{"compound": "LaAl2Ge2", "space_group": "P-3m1", "system": "(10-11) surface", "method": "RPBE", "Ead of H using RPBE [eV]": -0.30, "Ead of Cl using RPBE [eV]": -1.75, "RPBE adsorption energy difference E_ads(H) − E_ads(Cl) [eV]": 1.44}